- Eu<sub>2</sub>Pt<sub>2</sub>Al<sub>5</sub>Ga (Amm2): DFT-PBEsol electronic DOS in a window of about ±0.4 eV centered on the Fermi energy 1.085 states/eV per atom, spin polarization near the Fermi level 60.24 %, highest spin moment of any atom 6.648 μB, formation energy referenced to the I4mm phases of EuPtGa<sub>3</sub> and EuPtAl<sub>3</sub> -33.94 meV atom⁻¹
- Au<sub>3</sub>Cu<sub>3</sub>In<sub>2</sub>Sn (P3m1): DFT-PBE electronic DOS in a window of about ±0.4 eV centered on the Fermi energy 0.362 states/eV per atom
- Ta<sub>3</sub>NbS<sub>7</sub>Se (P3m1): PBE+D3(BJ) (remark: doubtful) electronic DOS in a window of about ±0.4 eV centered on the Fermi energy 0.651 states/eV per atom
- scandium nitride (I4/mmm), Si substitutional on N, 1-in-16 doping, with -1% equibiaxial strain parallel to (001): DFT-PBEsol (remark: doubtful) electronic DOS in a window of about ±0.4 eV centered on the Fermi energy 0.171 states/eV per atom
- SnPt<sub>3</sub>S<sub>2</sub>Se<sub>6</sub> (P3m1), P substitutional on Se (site 6 of 6), 1-in-24 replacement: DFT-r2SCAN electronic DOS in a window of about ±0.4 eV centered on the Fermi energy 0.144 states/eV per atom
- Sc<sub>2</sub>ZrAs<sub>2</sub>Se<sub>2</sub> (Pmmm), neutral Se self-interstitial, 28-atom simulation cell: DFT-PBEsol electronic DOS in a window of about ±0.4 eV centered on the Fermi energy 0.296 states/eV per atom
- TaMoS<sub>2</sub>Se<sub>2</sub> (P-6m2), neutral Se antisite on the Mo site, 24-atom simulation cell: PBE+rVV10L electronic DOS in a window of about ±0.4 eV centered on the Fermi energy 0.520 states/eV per atom
- HfTa<sub>2</sub>C<sub>3</sub> (P-3m1), W substitutional on Ta, 1-in-8 replacement: PW91 electronic DOS in a window of about ±0.4 eV centered on the Fermi energy 0.298 states/eV per atom
- B2 NiAl (Pm-3m): DFT (LDA) electronic DOS in a window of about ±0.4 eV centered on the Fermi energy 0.429 states/eV per atom
- PtGa (P2<sub>1</sub>3): DFT-PBE (remark: doubtful) electronic DOS in a window of about ±0.4 eV centered on the Fermi energy 0.212 states/eV per atom
- α-Ta2C (P-3m1): WC electronic DOS in a window of about ±0.4 eV centered on the Fermi energy 0.274 states/eV per atom
- Tc<sub>2</sub>Al (I4/mmm), neutral Tc-site vacancy, 27-atom simulation cell: AM05 electronic DOS in a window of about ±0.4 eV centered on the Fermi energy 0.565 states/eV per atom
- RuCu (R-3m): DFT-PBEsol electronic DOS in a window of about ±0.4 eV centered on the Fermi energy 1.076 states/eV per atom
- Ba<sub>2</sub>Ti<sub>2</sub>S<sub>5</sub>O (I4/mmm): DFT-r2SCAN electronic DOS in a window of about ±0.4 eV centered on the Fermi energy 0.204 states/eV per atom
- AuIn4 (I4/mmm), neutral Au vacancy, 25-atom cell: DFT-PBEsol electronic DOS in a window of about ±0.4 eV centered on the Fermi energy 0.409 states/eV per atom
- HfZr<sub>2</sub>N<sub>3</sub> (I4/mmm), neutral N-site vacancy (next to 1 Hf and 5 Zr), 30-atom simulation cell: DFT-r2SCAN electronic DOS in a window of about ±0.4 eV centered on the Fermi energy 0.318 states/eV per atom
- Nb2S3Te (Pmn21), neutral H interstitial, 24-atom cell: PBE+D3(BJ) electronic DOS in a window of about ±0.4 eV centered on the Fermi energy 0.585 states/eV per atom
- body-centered cubic tantalum, Sn substitutional, 1-in-32 replacement: DFT-PBE electronic DOS in a window of about ±0.4 eV centered on the Fermi energy 1.204 states/eV per atom
- TaNbC<sub>2</sub> (P-6m2), Hf substitutional on Nb, 25% Hf doping: DFT-r2SCAN electronic DOS in a window of about ±0.4 eV centered on the Fermi energy 0.634 states/eV per atom
- HgZnSeTe (R3m), Au substitutional on Hg, 14.3% Au doping: DFT-PBEsol electronic DOS in a window of about ±0.4 eV centered on the Fermi energy 0.136 states/eV per atom
- Si<sub>7</sub>C (P-43m), neutral Si-site vacancy (next to 1 C), 32-atom simulation cell: DFT-PBEsol electronic DOS in a window of about ±0.4 eV centered on the Fermi energy 0.229 states/eV per atom
- LaAg<sub>2</sub> (Fd-3m), neutral Ag self-interstitial, 24-atom simulation cell: DFT-PBE electronic DOS in a window of about ±0.4 eV centered on the Fermi energy 0.735 states/eV per atom
- Mo₂ReS₈W, Nb substitutional on Mo (NbMo) (site 2 of 2) in a sheet, 25% Nb-doped: DFT (LDA) electronic DOS in a window of about ±0.4 eV centered on the Fermi energy 0.128 states/eV per atom
- PdTaNbSe6 (Cm): r2SCAN+rVV10 electronic DOS in a window of about ±0.4 eV centered on the Fermi energy 0.176 states/eV per atom